First-principles data

When V substituting for Ti in Ti6Al2N (space group Fm-3m) (1 in 24) is calculated with r²SCAN (remark: doubtful: the cells may differ in a second way, such as a distortion that only some of them made, so their differences needn't come from the stated change), the energy of substitution is 0.20 eV. We ran sX-LDA on a (110)-oriented BiCaO₂Cl surface (space group No. 11) (slab thickness = 10.2 Å) and found that its VBM depth below vacuum is 7.05 eV. When Bi₃Ca₃As₂PS₃ (space group No. 8) is calculated with MACE-MPA-0 (machine-learned potential), the mean atomic volume is 26.0 Å³/atom. We ran r²SCAN on Ga₄La₃ (space group No. 71) and found that its bulk modulus K is 56 GPa. When the neutral Va_B defect (site 1 of 3) in Cr₂W₃VB₄ (space group No. 5) (relative to the pure elements, supercell of 30 atoms) is calculated with r²SCAN, the energy of formation is 1.66 eV. When a (101)-oriented Zn₂CuY₃ surface (space group No. 123) (slab thickness = 9.9 Å) is calculated with GGA-PBEsol, the density of states within about 0.2 eV of the Fermi energy is 0.988 states/eV per atom. We ran rVV10 on a 2D slab of Sn₃Se₄ (space group No. 166) (1-layer) and found that its cleavage energy is 0.44 J m-2. When Pt₃TeSe₅ (space group No. 146) is calculated with DFT-LDA, the density of states within about 0.2 eV of the Fermi energy is 0.275 states/eV per atom. We ran r²SCAN on the neutral Vac_Al defect (11-fold site) in Al₆Pd₄Ca (space group No. 187) (33-atom supercell) and found that its average outward movement of the atoms coordinating the defect site is -0.013 Å and its largest displacement of a host atom is 0.186 Å. We ran GGA-PBEsol on a (100)-oriented CoGdSi₃ surface (space group No. 107) (slab thickness = 4.0 Å) and found that its mean nearest-neighbor separation is 2.398 Å, its film thickness measured between the outermost atomic centers is 2.184 Å and its minimum interatomic distance is 2.248 Å. We ran GGA-PBEsol on BaMgAuAg (space group R3m) and found that its density of states within about 0.4 eV of the Fermi energy is 0.485 states/eV per atom. When Y₂GeAs (space group No. 63) is calculated with GGA-PBEsol, the mean atomic volume is 23.0 Å³/atom. We ran HSE on the (100) surface of In5As4Sb (space group Imm2) (6.6 Å film) and found that its computed minimum vertical band gap is 1.139 eV. We ran MACE-MPA-0 (machine-learned potential) on BaMnCoP2 (space group I-4m2) and found that its bulk modulus K is 83 GPa. When ZrHf₂Mn₂S₈ (space group No. 5) is calculated with GGA-PBEsol, the magnetization M is 0.75 μB/atom. We ran r²SCAN+rVV10 on the Si_Al defect (next to 2 As and 2 P) in Al₃InP₂As₂ (space group No. 115) (1/12 substitution) (remark: doubtful) and found that its net spin magnetization integrated over the cell is 0.443 μB and its maximum local spin moment is 0.070 μB. We ran r²SCAN+SOC on the S_Se defect (6-fold site) in Sc₆YSe₈ (space group No. 139) (1/16 substitution) and found that its density of states within about 0.4 eV of the Fermi energy is 0.433 states/eV per atom. We ran GGA-PBEsol on a (010)-oriented Ta₂Zr₄C₅ surface (space group No. 12) (slab thickness = 9.7 Å) and found that its specific surface energy is 4.08 J m-2. We ran GGA-PBEsol on PtPd4Ni4 (space group I4/mmm) and found that its magnetization M is 0.51 μB/atom. When NiPt₃Fe₂ (space group No. 123) is calculated with HSEsol, the density of states within about 0.2 eV of the Fermi energy is 0.433 states/eV per atom, the spin polarization P close to the Fermi level is -50.28 % and the maximum local spin moment is 3.502 μB. We ran r²SCAN on the neutral Vac_O defect in actinium oxybromide (AcOBr) (space group No. 129) (relative to the pure elements, supercell of 24 atoms) and found that its energy of formation is 6.94 eV. We ran DFT-LDA on a (010)-oriented NbAgCs₂S₄ surface (space group No. 70) (slab thickness = 7.0 Å) and found that its CBM depth below vacuum is 2.50 eV. When CoTeBr (space group No. 12) is calculated with r²SCAN+rVV10 (remark: doubtful), the me* is 0.60 mₑ. We ran PBEsol+DMFT on the neutral Vac_Co defect (next to 11 Co and 1 Pt) in PtCo₈ (space group No. 139) (27-atom supercell) and found that its maximum long-time d-shell magnetic moment in the paramagnetic phase is 1.168 μB and its largest unscreened (instantaneous) d-shell local moment is 1.747 μB.